Relaxed structures from a DFT study of a Ge dangling bond (backed by three Si) near the interface of SiO2 on relaxed Si0.75Ge0.25(001)

They can include metastable forms and reference structures, such as a clean host or a free molecule. Learned potentials proposed many of the starting structures, and made any amorphous part.

A reaction's end (ClGe24H4O72Si112, net moment 1 μB), relaxed in r2SCAN:
213
Lattice="10.9898 0 0 0 10.9898 0 0.0872 0.6446 30.3031" pbc="T T T"
H 2.704 8.338 0.03
O 10.574 5.25 0.122
O 10.915 0.381 0.298
O 5.302 9.138 0.425
O 3.495 10.952 0.395
Ge 1.696 7.319 0.547
Ge 6.552 1.24 0.648
Si 4.667 4.734 0.708
Si 6.564 6.273 0.732
Si 0.955 1.54 0.838
Si 9.856 10.204 0.761
Si 9.472 4.347 0.899
Si 5.769 8.244 1.727
Si 2.726 0.402 1.814
Si 2.856 5.717 1.898
Si 0.09 8.51 1.924
Si 8.209 0.227 2.05
Si 5.554 2.954 1.983
Si 10.819 2.973 2.192
Si 8.191 5.66 2.273
Si 4.203 7.117 3.239
Si 1.525 9.828 3.243
Si 4.128 1.611 3.285
Si 1.435 4.345 3.274
Si 9.676 7.154 3.322
Si 6.934 9.683 3.273
Si 9.526 1.56 3.493
Si 6.913 4.175 3.499
Ge 5.5 0.126 4.611
Si 2.851 8.466 4.647
Ge 0.06 0.145 4.677
Si 2.781 2.976 4.673
Ge 0.043 5.706 4.675
Ge 5.488 5.668 4.7
Si 8.328 8.46 4.725
Si 8.268 2.912 4.895
Ge 6.864 1.493 6.145
Ge 1.427 1.587 6.083
Si 4.118 4.303 6.108
Si 9.675 4.326 6.13
Ge 1.454 7.102 6.07
Ge 6.938 7.058 6.089
Si 4.155 9.795 6.082
Si 9.673 9.791 6.119
Si 5.531 8.448 7.449
Si 2.807 0.178 7.457
Si 5.492 2.931 7.474
Si 0.043 2.952 7.477
Si 2.785 5.683 7.469
Si 8.303 5.676 7.486
Si 0.047 8.438 7.481
Si 8.308 11.143 7.49
Si 4.138 1.568 8.832
Si 9.658 1.571 8.818
Si 1.429 4.299 8.821
Si 6.925 4.276 8.81
Si 4.156 7.074 8.799
Si 9.649 7.069 8.83
Si 1.444 9.793 8.824
Si 6.923 9.781 8.817
Si 8.311 2.935 10.183
Si 2.803 2.955 10.186
Ge 11.006 5.646 10.194
Ge 5.518 5.663 10.17
Si 2.817 8.432 10.191
Si 8.28 8.44 10.18
Ge 0.048 11.169 10.204
Ge 5.54 11.17 10.197
Ge 1.454 1.603 11.619
Ge 6.952 1.59 11.619
Si 4.149 4.295 11.58
Si 9.643 4.267 11.602
Ge 1.439 7.03 11.588
Ge 6.913 7.065 11.585
Si 4.172 9.783 11.583
Si 9.63 9.781 11.558
Si 8.282 5.651 12.935
Si 10.974 8.396 12.893
Si 2.86 11.177 12.948
Si 0.046 2.966 13.009
Si 5.551 3.009 12.961
Si 2.789 5.608 12.987
Si 5.506 8.421 12.977
Si 8.334 11.154 12.972
Si 1.382 9.781 14.14
Si 4.255 1.595 14.296
Si 9.664 1.59 14.333
Si 4.09 7.043 14.311
Si 9.656 6.976 14.281
Si 6.971 9.741 14.286
Si 1.444 4.267 14.431
Si 6.881 4.407 14.357
Si 8.292 3.019 15.626
Si 2.652 8.416 15.56
Si 8.339 8.369 15.64
Ge 0.084 11.137 15.638
Si 2.828 2.823 15.746
Ge 5.678 11.171 15.655
Ge 0.064 5.718 15.808
Ge 5.478 5.813 15.793
Ge 3.754 10.14 16.708
Si 10.124 9.325 16.834
Si 2.017 0.817 16.85
Si 7.119 1.575 16.995
Si 0.888 7.692 16.961
Si 4.215 4.229 17.07
Si 6.899 7.253 17.15
Ge 9.751 4.131 17.178
H 10.756 3.063 17.628
O 8.371 0.941 17.878
O 7.543 6.122 18.12
O 3.299 5.072 18.189
O 6.331 8.396 18.198
H 3.948 9.733 18.157
Si 5.479 2.619 18.266
O 9.722 9.73 18.388
O 1.855 0.674 18.516
O 1.12 7.59 18.611
O 4.361 1.485 18.682
Si 8.742 5.411 18.935
Si 8.85 10.923 19.046
O 0.884 5.098 19.292
Si 2.921 1.502 19.42
O 2.266 2.958 19.387
Si 2.382 4.534 19.414
O 9.771 6.57 19.448
O 6.077 3.159 19.672
Si 0.384 6.594 19.655
Si 6.474 9.071 19.667
O 7.489 10.322 19.683
O 9.757 0.703 20.157
O 5.021 9.598 20.188
O 8.079 4.731 20.256
Si 6.62 4.22 20.743
O 5.546 5.423 20.85
O 7.013 8.009 20.783
O 3.164 1.066 20.944
O 2.979 4.928 20.852
O 3.806 7.396 20.89
O 0.796 6.89 21.183
Si 4.117 5.902 21.417
Si 4.209 8.873 21.4
Si 10.281 11.309 21.645
O 9.953 9.74 21.827
O 0.872 0.487 21.937
O 2.885 9.662 21.856
O 6.76 3.456 22.146
Si 2.454 11.208 22.116
Si 6.756 8.049 22.391
O 5.281 8.703 22.628
O 9.456 1.179 22.726
Si 0.445 6.634 22.736
O 4.04 5.861 23.026
O 6.865 6.552 22.964
O 10.094 7.463 23.034
Si 9.468 8.923 23.124
O 10.954 5.144 23.154
O 7.856 8.939 23.159
O 2.985 0.618 23.585
O 1.744 7.015 23.635
Si 6.358 3.089 23.663
O 4.991 2.252 23.754
Si 9.069 1.827 24.152
O 7.499 2.123 24.237
Si 3.095 6.35 24.251
O 9.894 3.176 24.354
Si 10.046 4.761 24.448
Si 7.058 5.877 24.424
O 6.239 4.48 24.491
O 10.024 9.502 24.493
Si 3.93 1.413 24.633
O 8.622 5.519 24.562
O 2.76 5.063 25.151
O 3.897 7.424 25.155
O 9.405 0.852 25.378
O 3.011 2.471 25.428
O 6.493 6.938 25.523
O 4.643 11.449 25.742
O 10.836 5.132 25.801
Si 10.123 10.464 25.75
O 0.709 10.696 26.01
Si 3.144 3.888 26.176
Si 5.13 7.538 26.209
O 5.247 9.081 26.689
O 4.597 4.094 26.852
Si 4.503 10.481 27.048
O 9.443 9.794 27.061
O 2.925 10.237 27.313
O 2.163 3.901 27.434
Si 10.573 5.099 27.385
Si 1.456 10.862 27.432
O 4.846 6.632 27.522
Cl 7.88 1.81 27.604
O 9.075 5.617 27.734
O 1.413 1.425 27.818
O 10.732 3.594 28.001
Si 5.111 5.103 28.002
O 0.658 6.137 28.038
O 6.674 4.737 28.147
Si 1.205 2.943 28.284
Si 10.055 9.532 28.532
O 0.624 10.011 28.528
O 5.055 11.111 28.456
H 7.452 2.203 28.772
Si 7.939 5.42 28.859
O 10.076 7.986 28.956
Si 0.284 6.967 29.382
O 4.401 4.933 29.451
O 7.402 6.814 29.538
O 9.237 10.329 29.674
O 1.584 3.026 29.847
O 8.518 4.438 30.039
Si 5.055 11.235 30.089

A reaction's end (ClGe24H4O72Si112, net moment 1 μB), relaxed in r2SCAN:
213
Lattice="10.9898 0 0 0 10.9898 0 0.0872 0.6446 30.3031" pbc="T T T"
Ge 6.888 0.907 0.135
O 10.611 5.234 0.14
O 10.977 0.33 0.303
O 3.632 0.049 0.403
O 5.202 9.03 0.395
Ge 1.713 7.319 0.533
Si 4.677 4.799 0.714
Si 6.61 6.274 0.734
Si 0.992 1.521 0.822
H 6.268 2.335 0.766
Si 9.947 10.145 0.814
Si 9.504 4.342 0.922
Si 5.771 8.226 1.718
Si 2.799 0.437 1.798
Si 2.873 5.745 1.896
Si 8.278 0.204 2.011
Si 0.168 8.496 1.964
Si 5.513 3.154 2.121
Si 10.865 2.963 2.185
Si 8.24 5.685 2.28
Si 6.947 9.704 3.23
Si 1.593 9.857 3.244
Si 4.174 1.639 3.29
Si 1.467 4.352 3.267
Si 4.229 7.123 3.253
Si 9.714 7.173 3.34
Si 9.545 1.578 3.474
Si 6.958 4.264 3.566
Ge 5.537 0.142 4.606
Ge 0.088 0.166 4.664
Si 2.821 2.997 4.673
Ge 0.075 5.711 4.68
Si 2.891 8.488 4.658
Si 8.346 8.496 4.709
Ge 5.518 5.725 4.753
Si 8.303 2.93 4.897
Ge 6.894 1.513 6.143
Ge 1.451 1.614 6.079
Si 4.146 4.325 6.117
Si 9.705 4.342 6.139
Ge 1.482 7.119 6.068
Ge 6.97 7.118 6.116
Si 4.189 9.821 6.088
Si 9.698 9.816 6.109
Si 2.827 0.2 7.452
Si 8.335 0.175 7.491
Si 5.517 2.947 7.476
Si 0.069 2.971 7.483
Si 2.808 5.703 7.474
Si 8.328 5.7 7.486
Si 0.066 8.455 7.473
Si 5.558 8.49 7.472
Si 4.157 1.587 8.832
Si 9.68 1.592 8.821
Si 1.45 4.319 8.826
Si 6.947 4.297 8.808
Si 4.179 7.097 8.802
Si 9.671 7.089 8.831
Si 1.463 9.812 8.817
Si 6.949 9.815 8.832
Si 2.821 2.972 10.189
Si 8.329 2.955 10.184
Ge 0.032 5.664 10.196
Ge 5.536 5.68 10.169
Si 2.832 8.45 10.19
Si 8.299 8.458 10.183
Ge 0.067 11.185 10.203
Ge 5.557 11.195 10.206
Ge 1.469 1.619 11.62
Ge 6.967 1.614 11.622
Si 4.164 4.314 11.58
Si 9.656 4.287 11.605
Ge 1.453 7.049 11.586
Ge 6.928 7.082 11.588
Si 4.186 9.801 11.583
Si 9.647 9.798 11.559
Si 8.292 5.667 12.941
Si 10.985 8.409 12.893
Si 0.055 2.982 13.008
Si 5.562 3.026 12.962
Si 2.797 5.625 12.983
Si 5.515 8.435 12.976
Si 2.87 11.19 12.95
Si 8.344 11.17 12.969
Si 1.389 9.792 14.142
Si 4.266 1.609 14.293
Si 9.67 1.606 14.331
Si 9.668 6.994 14.285
Si 4.092 7.06 14.309
Si 6.982 9.753 14.282
Si 1.451 4.285 14.429
Si 6.888 4.419 14.361
Si 8.296 3.028 15.63
Si 2.654 8.427 15.566
Si 8.345 8.383 15.644
Ge 0.082 11.146 15.633
Ge 5.688 11.182 15.649
Si 2.83 2.833 15.737
Ge 0.073 5.735 15.813
Ge 5.472 5.819 15.787
Ge 3.762 10.155 16.699
Si 2.018 0.823 16.833
Si 10.123 9.345 16.847
Si 7.114 1.587 16.998
Si 0.888 7.71 16.975
Si 4.199 4.242 17.067
Si 6.891 7.256 17.132
Ge 9.754 4.146 17.177
H 10.759 3.081 17.631
O 8.35 0.966 17.914
O 7.53 6.125 18.106
O 3.26 5.072 18.176
O 6.306 8.395 18.174
H 3.957 9.76 18.151
Si 5.464 2.631 18.254
O 9.721 9.763 18.398
O 1.844 0.666 18.497
O 1.115 7.604 18.628
O 4.339 1.51 18.684
Si 8.733 5.428 18.924
Si 8.823 10.93 19.069
O 0.852 5.114 19.302
Si 2.892 1.508 19.408
O 2.213 2.954 19.366
Si 2.344 4.529 19.4
O 9.751 6.599 19.432
Si 6.446 9.055 19.649
O 6.096 3.155 19.651
Si 0.361 6.613 19.665
O 7.462 10.302 19.678
O 9.698 0.694 20.217
O 8.074 4.752 20.25
O 4.992 9.579 20.172
Si 6.616 4.225 20.722
O 2.956 4.901 20.838
O 5.523 5.412 20.814
O 6.978 7.978 20.753
O 3.127 1.063 20.93
O 3.764 7.373 20.858
O 0.74 6.906 21.201
Si 4.094 5.883 21.387
Si 4.173 8.847 21.374
Si 10.247 11.285 21.693
O 2.853 9.646 21.826
O 0.842 0.479 21.938
O 9.948 9.709 21.871
O 6.755 3.457 22.123
Si 2.423 11.191 22.095
Si 6.722 8.01 22.36
O 5.243 8.655 22.601
O 9.436 1.117 22.816
Si 0.415 6.619 22.755
O 6.856 6.514 22.934
O 4.032 5.836 22.995
O 10.91 5.122 23.132
O 10.097 7.468 23.135
O 7.812 8.906 23.128
Si 9.421 8.911 23.164
O 2.962 0.588 23.564
Si 6.326 3.083 23.629
O 1.734 6.957 23.64
O 4.98 2.21 23.688
Si 9.036 1.818 24.215
Si 3.091 6.291 24.233
O 7.477 2.167 24.251
O 9.922 3.136 24.387
Si 10.031 4.728 24.442
Si 7.031 5.835 24.394
O 6.162 4.468 24.457
O 8.58 5.433 24.544
Si 3.938 1.369 24.59
O 9.864 9.537 24.55
O 2.786 4.991 25.123
O 3.888 7.359 25.145
O 3.053 2.417 25.432
O 9.276 0.883 25.498
O 6.492 6.896 25.501
O 4.672 11.385 25.666
O 10.824 5.148 25.781
Si 10.008 10.487 25.81
O 0.604 10.725 25.998
Si 3.178 3.838 26.17
Si 5.125 7.474 26.189
O 5.241 9.021 26.635
O 4.619 4.051 26.869
Si 4.463 10.406 26.951
O 9.384 9.799 27.136
O 2.875 10.166 27.143
O 2.181 3.857 27.412
Si 10.591 5.053 27.37
Si 1.434 10.826 27.376
O 4.855 6.587 27.516
O 9.101 5.566 27.748
O 1.471 1.374 27.818
O 10.744 3.523 27.926
Si 5.136 5.066 28.015
O 6.701 4.713 28.149
O 0.699 6.049 28.052
Si 1.219 2.896 28.252
O 4.963 11.006 28.381
Cl 7.949 1.705 28.492
O 0.64 9.971 28.497
Si 10.078 9.474 28.556
Si 7.962 5.388 28.873
O 10.119 7.911 28.892
Si 0.323 6.917 29.372
O 4.442 4.909 29.476
O 7.43 6.797 29.534
O 1.571 3.014 29.818
O 9.308 10.195 29.773
Si 5.077 11.123 30
O 8.535 4.438 30.078
H 2.794 8.985 30.299

A reaction's end (ClGe24H4O72Si112, net moment 1 μB), relaxed in r2SCAN:
213
Lattice="10.9898 0 0 0 10.9898 0 0.0872 0.6446 30.3031" pbc="T T T"
H 2.703 8.345 0.039
O 10.581 5.251 0.13
O 10.912 0.375 0.304
O 5.301 9.143 0.432
O 3.501 10.962 0.395
Ge 6.578 1.254 0.602
Ge 1.698 7.326 0.56
Si 4.67 4.729 0.729
Si 6.553 6.278 0.743
Si 0.952 1.538 0.833
Si 9.849 10.208 0.783
Si 9.473 4.352 0.906
Si 5.766 8.253 1.736
Si 2.728 0.409 1.812
Si 2.855 5.718 1.906
Si 0.088 8.513 1.935
Si 5.565 2.938 1.979
Si 8.196 0.237 2.051
Si 10.819 2.972 2.192
Si 8.19 5.665 2.274
Si 4.201 7.12 3.245
Si 1.527 9.835 3.245
Si 4.13 1.615 3.285
Si 1.432 4.343 3.278
Si 9.674 7.155 3.329
Si 6.935 9.689 3.278
Si 9.523 1.561 3.493
Si 6.911 4.173 3.497
Ge 5.497 0.127 4.613
Ge 0.058 0.147 4.678
Si 2.781 2.974 4.675
Ge 0.041 5.705 4.679
Ge 5.488 5.666 4.701
Si 2.849 8.469 4.651
Si 8.325 8.461 4.729
Si 8.267 2.915 4.895
Ge 6.864 1.493 6.145
Ge 1.426 1.587 6.086
Si 4.117 4.302 6.108
Si 9.674 4.325 6.134
Ge 1.453 7.102 6.071
Ge 6.937 7.056 6.091
Si 4.155 9.796 6.085
Si 9.673 9.791 6.12
Si 5.531 8.447 7.45
Si 2.806 0.177 7.458
Si 5.492 2.93 7.474
Si 0.042 2.951 7.479
Si 2.785 5.682 7.469
Si 8.302 5.674 7.489
Si 0.046 8.437 7.482
Si 8.307 11.143 7.491
Si 4.138 1.566 8.832
Si 9.657 1.569 8.82
Si 1.429 4.297 8.821
Si 6.925 4.273 8.811
Si 4.156 7.072 8.8
Si 9.649 7.067 8.831
Si 1.444 9.791 8.825
Si 6.923 9.779 8.817
Si 8.31 2.932 10.184
Si 2.803 2.952 10.186
Ge 11.006 5.643 10.194
Ge 5.517 5.66 10.17
Si 2.816 8.429 10.192
Si 8.28 8.438 10.18
Ge 0.048 11.166 10.204
Ge 5.54 11.167 10.197
Ge 1.455 1.599 11.618
Ge 6.952 1.586 11.619
Si 4.149 4.291 11.579
Si 9.643 4.263 11.602
Ge 1.439 7.026 11.587
Ge 6.913 7.061 11.585
Si 4.173 9.779 11.583
Si 9.63 9.777 11.558
Si 8.282 5.646 12.934
Si 10.974 8.392 12.892
Si 2.86 11.172 12.948
Si 0.046 2.961 13.008
Si 5.55 3.004 12.96
Si 2.788 5.604 12.986
Si 5.506 8.417 12.976
Si 8.334 11.15 12.971
Si 1.382 9.776 14.14
Si 4.256 1.589 14.296
Si 9.666 1.584 14.332
Si 4.09 7.038 14.308
Si 9.657 6.971 14.279
Si 6.972 9.736 14.284
Si 1.444 4.261 14.43
Si 6.882 4.401 14.356
Si 8.292 3.012 15.624
Si 2.652 8.41 15.558
Si 8.341 8.365 15.637
Ge 0.084 11.131 15.64
Si 2.828 2.816 15.745
Ge 5.681 11.165 15.655
Ge 0.064 5.712 15.806
Ge 5.479 5.807 15.79
Ge 3.756 10.133 16.705
Si 2.019 0.808 16.85
Si 10.125 9.318 16.834
Si 7.124 1.567 16.996
Si 0.889 7.685 16.959
Si 4.217 4.221 17.064
Si 6.899 7.248 17.144
Ge 9.75 4.125 17.175
H 10.756 3.058 17.624
O 8.374 0.932 17.883
O 7.544 6.12 18.117
O 3.304 5.062 18.186
O 6.329 8.392 18.191
H 3.95 9.725 18.154
Si 5.482 2.613 18.26
O 9.723 9.72 18.389
O 1.86 0.661 18.516
O 1.122 7.58 18.61
O 4.366 1.476 18.674
Si 8.74 5.404 18.93
Si 8.852 10.912 19.048
O 0.884 5.083 19.277
Si 2.928 1.491 19.416
O 2.269 2.945 19.384
Si 2.382 4.521 19.406
O 9.773 6.559 19.445
Si 0.386 6.578 19.648
O 6.07 3.157 19.669
Si 6.471 9.062 19.661
O 7.49 10.31 19.686
O 9.759 0.685 20.163
O 5.019 9.59 20.183
O 8.073 4.729 20.252
Si 6.613 4.22 20.737
O 2.974 4.916 20.847
O 5.538 5.423 20.843
O 7.006 7.995 20.775
O 3.178 1.059 20.941
O 3.792 7.389 20.875
O 0.803 6.86 21.177
Si 4.107 5.898 21.407
Si 4.201 8.864 21.389
Si 10.287 11.329 21.658
O 2.879 9.656 21.848
O 0.882 0.499 21.931
O 9.957 9.77 21.894
O 6.751 3.46 22.142
Si 2.46 11.205 22.111
Si 6.746 8.035 22.381
O 5.27 8.685 22.618
O 9.48 1.248 22.712
Si 0.43 6.61 22.726
O 4.028 5.862 23.017
O 6.859 6.538 22.956
O 10.073 7.441 22.99
Si 9.453 8.899 23.144
O 10.934 5.123 23.152
O 7.841 8.927 23.152
O 2.992 0.606 23.583
O 1.722 6.992 23.638
Si 6.358 3.086 23.657
O 5.002 2.232 23.751
Si 9.082 1.834 24.163
O 7.514 2.144 24.235
Si 3.084 6.341 24.245
O 9.915 3.168 24.439
Si 7.045 5.868 24.417
O 6.219 4.474 24.492
Si 10.042 4.759 24.462
Si 3.938 1.398 24.631
O 8.605 5.497 24.563
O 9.981 9.39 24.559
O 2.774 5.051 25.151
O 3.882 7.419 25.151
O 9.401 0.798 25.337
O 3.022 2.461 25.426
O 6.481 6.933 25.514
O 4.647 11.438 25.744
O 10.833 5.187 25.799
Si 10.102 10.422 25.759
O 0.69 10.647 26.007
Si 3.147 3.875 26.177
Si 5.118 7.533 26.2
O 5.231 9.071 26.689
O 4.598 4.075 26.87
O 9.411 9.822 27.099
Si 4.492 10.475 27.052
O 2.911 10.244 27.307
O 2.155 3.891 27.425
Si 10.571 5.125 27.383
Si 1.436 10.852 27.424
O 4.845 6.622 27.515
Cl 7.701 1.82 27.645
O 9.066 5.635 27.731
O 1.365 1.423 27.782
H 7.137 2.981 27.76
O 10.717 3.609 27.976
Si 5.103 5.103 28.009
O 0.658 6.149 28.049
O 6.682 4.724 28.133
Si 1.181 2.939 28.265
O 0.616 10.01 28.537
O 5.042 11.094 28.46
Si 10.046 9.535 28.557
Si 7.94 5.439 28.866
O 10.069 7.987 28.972
Si 0.286 6.975 29.397
O 4.417 4.936 29.462
O 7.363 6.816 29.528
O 9.228 10.332 29.695
O 1.563 3.013 29.826
O 8.519 4.457 30.037
Si 5.064 11.243 30.093

A reaction's end (ClGe24H4O72Si112, net moment 1 μB), relaxed in r2SCAN:
213
Lattice="10.9898 0 0 0 10.9898 0 0.0872 0.6446 30.3031" pbc="T T T"
O 10.644 5.204 0.141
O 10.95 0.37 0.292
O 3.309 10.744 0.407
Ge 1.725 7.321 0.548
O 5.409 9.291 0.472
Si 4.677 4.839 0.722
Si 6.589 6.357 0.73
Si 0.965 1.547 0.841
Si 9.926 10.192 0.822
Si 9.482 4.385 0.927
H 7.507 1.096 1.434
Si 5.827 8.327 1.736
Si 2.697 0.364 1.839
Si 5.605 3.005 1.875
Si 2.884 5.766 1.929
Si 0.156 8.511 1.96
Si 8.387 0.198 2.231
Si 10.842 2.988 2.2
Si 8.221 5.728 2.276
Si 4.209 1.604 3.193
Si 4.262 7.156 3.244
Si 1.48 4.348 3.272
Si 6.997 9.689 3.329
Si 1.561 9.822 3.306
Si 9.73 7.167 3.352
Si 6.983 4.167 3.452
Si 9.669 1.57 3.602
Ge 5.547 0.151 4.607
Si 2.86 2.963 4.628
Ge 0.094 5.703 4.688
Ge 5.544 5.659 4.674
Si 2.914 8.471 4.68
Ge 0.154 0.139 4.77
Si 8.386 8.46 4.764
Si 8.321 2.928 4.903
Ge 6.909 1.51 6.148
Ge 1.53 1.603 6.108
Si 4.167 4.301 6.088
Si 9.721 4.337 6.147
Ge 6.986 7.044 6.093
Ge 1.5 7.105 6.083
Si 4.211 9.817 6.094
Si 9.718 9.796 6.161
Si 5.58 8.448 7.447
Si 2.874 0.185 7.487
Si 8.342 0.165 7.505
Si 5.533 2.94 7.477
Si 0.099 2.954 7.476
Si 2.83 5.676 7.464
Si 8.347 5.679 7.504
Si 0.093 8.436 7.504
Si 9.704 1.578 8.821
Si 1.471 4.302 8.826
Si 6.963 4.28 8.818
Si 4.196 7.075 8.795
Si 9.688 7.072 8.847
Si 1.488 9.8 8.836
Si 6.961 9.783 8.825
Si 4.192 1.578 8.852
Si 8.348 2.937 10.186
Si 2.837 2.956 10.196
Ge 0.05 5.642 10.201
Ge 5.551 5.667 10.174
Si 2.854 8.428 10.194
Si 8.314 8.444 10.191
Ge 0.083 11.171 10.211
Ge 5.58 11.168 10.21
Ge 1.482 1.606 11.628
Ge 6.988 1.59 11.622
Si 4.176 4.301 11.584
Si 9.67 4.27 11.609
Ge 1.466 7.032 11.588
Ge 6.94 7.069 11.593
Si 4.2 9.784 11.587
Si 9.661 9.785 11.565
Si 8.304 5.652 12.943
Si 10.997 8.393 12.895
Si 0.065 2.967 13.015
Si 5.575 3.006 12.956
Si 2.806 5.609 12.987
Si 5.527 8.422 12.983
Si 2.881 11.171 12.953
Si 8.359 11.154 12.977
Si 1.397 9.777 14.147
Si 4.277 1.593 14.291
Si 9.679 1.592 14.338
Si 4.096 7.048 14.308
Si 9.677 6.98 14.288
Si 6.992 9.742 14.289
Si 1.457 4.272 14.433
Si 6.896 4.402 14.355
Si 8.299 3.014 15.63
Si 2.659 8.412 15.572
Si 8.352 8.369 15.647
Ge 0.088 11.13 15.639
Si 2.835 2.814 15.731
Ge 5.696 11.169 15.654
Ge 0.078 5.722 15.82
Ge 5.475 5.802 15.775
Ge 3.768 10.142 16.699
Si 2.024 0.807 16.835
Si 10.125 9.334 16.856
Si 7.114 1.58 17.004
Si 0.892 7.699 16.983
Si 4.196 4.232 17.054
Si 6.882 7.244 17.121
Ge 9.75 4.135 17.18
H 10.75 3.067 17.64
O 8.35 0.964 17.926
O 3.245 5.069 18.149
O 7.513 6.111 18.098
O 6.287 8.384 18.158
H 3.953 9.751 18.152
Si 5.459 2.63 18.252
O 9.72 9.759 18.405
O 1.852 0.649 18.499
O 1.114 7.595 18.637
O 4.343 1.504 18.688
Si 8.718 5.422 18.918
Si 8.813 10.919 19.076
O 2.206 2.946 19.336
O 0.834 5.1 19.278
Si 2.892 1.504 19.406
Si 2.328 4.522 19.372
O 9.737 6.598 19.408
O 6.081 3.174 19.644
Si 6.426 9.043 19.633
Si 0.344 6.597 19.657
O 7.445 10.287 19.665
O 9.672 0.674 20.24
O 4.974 9.569 20.161
O 8.056 4.765 20.252
Si 6.591 4.25 20.714
O 6.958 7.962 20.732
O 2.937 4.897 20.81
O 5.496 5.437 20.797
O 3.122 1.081 20.936
O 3.715 7.38 20.855
O 0.701 6.863 21.202
Si 4.06 5.888 21.371
Si 4.15 8.849 21.367
Si 10.236 11.287 21.715
O 2.845 9.667 21.831
O 0.832 0.506 21.931
O 9.972 9.71 21.922
O 6.716 3.488 22.119
Si 2.411 11.212 22.099
Si 6.706 8 22.339
O 5.226 8.638 22.585
O 9.422 1.119 22.837
Si 0.368 6.591 22.757
O 6.856 6.508 22.918
O 3.987 5.822 22.978
O 10.047 7.441 23.125
O 7.787 8.915 23.095
O 10.873 5.094 23.156
Si 9.395 8.894 23.181
O 2.93 0.612 23.575
Si 6.284 3.11 23.62
O 1.688 6.955 23.628
O 4.935 2.243 23.676
Si 8.983 1.807 24.231
O 7.432 2.184 24.228
Si 3.057 6.309 24.213
O 9.883 3.111 24.449
Si 7.01 5.845 24.389
O 6.124 4.49 24.46
Si 9.999 4.706 24.473
Si 3.899 1.412 24.593
O 8.551 5.421 24.565
O 9.795 9.47 24.604
O 2.757 5.042 25.148
O 3.866 7.404 25.077
O 3.017 2.469 25.426
O 9.147 0.835 25.5
O 6.469 6.932 25.468
O 4.635 11.449 25.685
O 10.799 5.135 25.803
Si 9.917 10.464 25.834
O 0.502 10.766 26.001
Si 5.094 7.524 26.128
Si 3.145 3.88 26.184
O 5.202 9.071 26.564
O 4.582 4.1 26.891
Si 4.389 10.421 26.925
O 2.794 10.177 27.053
O 9.324 9.785 27.178
O 2.142 3.881 27.423
Si 10.57 5.08 27.394
Si 1.37 10.849 27.355
O 4.802 6.657 27.459
O 1.43 1.395 27.807
O 9.082 5.616 27.754
O 10.719 3.561 27.99
Si 5.09 5.157 28.003
O 0.675 6.1 28.044
O 6.66 4.822 28.147
Si 1.197 2.913 28.274
O 4.828 10.942 28.399
O 0.603 9.986 28.492
Si 10.042 9.489 28.593
Cl 7.71 1.848 28.907
Si 7.933 5.477 28.874
O 10.102 7.936 28.981
Si 0.324 6.93 29.394
O 4.378 5.075 29.459
O 7.41 6.889 29.53
O 1.596 3.005 29.833
O 9.276 10.249 29.788
Si 4.859 11.208 30.005
Ge 5.965 2.306 30.141
O 8.491 4.53 30.085
H 2.825 8.958 30.299
